trigonal IrAsBr<sub>2</sub> (space group P3m1) / r2SCAN+rVV10 / in-plane (ab) electron effective mass: 0.48 m0 / electron mass parallel to the c-axis: 0.55 m0
tetragonal HfRuPt<sub>2</sub> (space group P4/mmm) / r2SCAN / bare Drude plasma energy: 4.95 eV / lowest principal unscreened plasma frequency: 4.59 eV / position of the lowest plasmon resonance: 13.93 eV / solar absorptance of an opaque sample: 43 % / fraction of daylight transmitted by a 10-nm-thick film: 21 % / spectral width of the hyperbolic regime: 0.00 eV
orthorhombic Rh<sub>7</sub>Sn<sub>3</sub>B<sub>2</sub> (space group Cmmm) / r2SCAN / average Bader volume of Rh: 15.9 Å^3 / average Bader volume of Sn: 16.6 Å^3 / average Bader volume of B: 5.9 Å^3
orthorhombic NaEuAg<sub>2</sub>In<sub>4</sub> (space group Amm2) / r2SCAN / average net Bader charge per Na atom: 0.81 e / average net Bader charge per Eu atom: 1.27 e / average net Bader charge per Ag atom: -0.72 e / average net Bader charge per In atom: -0.16 e
tetragonal HfSb<sub>2</sub> (space group P4/nmm) / r2SCAN / R at λ = 450 nm: 51 % / R at λ = 550 nm: 57 % / R at λ = 633 nm: 57 % / R at λ = 650 nm: 57 %
Cu2 Er1 Ge2 (space group I4/mmm) / r2SCAN / position of the reflectivity dip: 510 nm / reflectance at the dip minimum: 44 %
SrAuAl (space group P-6m2) / r2SCAN / V<sub>zz</sub> at the Sr nucleus: -2.77 ×10²¹ V/m² / electric field gradient asymmetry η at the strontium nucleus: 0.00 / Sr quadrupolar coupling magnitude: 20.4 MHz / highest NQR transition frequency for Sr: 3.40 MHz / V<sub>zz</sub> at the Al nucleus: 3.05 ×10²¹ V/m² / electric field gradient asymmetry η at the aluminum nucleus: 0.00
marcasite NaO<sub>2</sub> / r2SCAN / electron mass parallel to the c-axis: 8.5 m0 / m<sub>e</sub>* along a: 35 m0 / effective electron mass in the b direction: 40 m0
Ba3Au4Ga4 (space group Immm) / r2SCAN / imaginary part of the interband dielectric function at 3 eV: 5.1 / imaginary part of the interband dielectric function at 5 eV: 6.6
monoclinic C<sub>6</sub>H<sub>10</sub>CdCl<sub>4</sub>N<sub>2</sub> (space group P2<sub>1</sub>/c) / r2SCAN+rVV10 / modulus of rigidity (G): 8.2 GPa / Young's modulus: 22.1 GPa / ν: 0.35 / D<sub>calc</sub>: 2.19 g cm⁻³ / incompressibility K: 24.4 GPa / elastic anisotropy index Aᵁ: 0.75
orthorhombic Li<sub>2</sub>GeSiSe<sub>4</sub> (space group Pmn2<sub>1</sub>) / r2SCAN / minimum silicon–selenium bond distance d<sub>min</sub>: 2.26 Å / minimum germanium–selenium bond distance d<sub>min</sub>: 2.51 Å / minimum lithium–selenium bond distance d<sub>min</sub>: 2.58 Å
triclinic SrCa<sub>7</sub>Mn<sub>5</sub>Ti<sub>3</sub>O<sub>22</sub> (space group P1) / r2SCAN+U / V/N: 11.8 Å^3/atom
orthorhombic Cr<sub>5</sub>Rh<sub>6</sub>Pt (space group Immm) / r2SCAN / DOS at the Fermi level (SOC included): 0.81 per eV per atom / atomisation energy per atom including spin-orbit effects: 4.69 eV/atom
orthorhombic Na<sub>4</sub>Ag<sub>2</sub>BiAs (space group Amm2) / r2SCAN shifted to the HSE06 gap / computed onset–gap separation (E<sub>onset</sub> − E<sub>gap</sub>): 0.37 eV / photon energy hν at the 10 per micron onset of direct absorption: 1.56 eV / absorption coefficient at 589 nm from direct transitions: 33 per μm / ideal solar cell efficiency for a 0.5 μm thick absorber with direct absorption only: 25.2 %
tetragonal Ru<sub>2</sub>AlGe (space group P4/mmm) / r2SCAN / Al quadrupolar coupling magnitude: 3.45 MHz / highest NQR transition frequency for Al: 1.04 MHz / V<sub>zz</sub> at the Ge nucleus: 2.74 ×10²¹ V/m² / electric field gradient asymmetry η at the germanium nucleus: 0.00 / Ge quadrupolar coupling magnitude: 13.0 MHz / highest NQR transition frequency for Ge: 2.17 MHz
Ca3Pd3Tl2Pb (space group Amm2) / r2SCAN / ε′(633 nm): -9.5 / optical dielectric constant (imaginary part, 633 nm): 16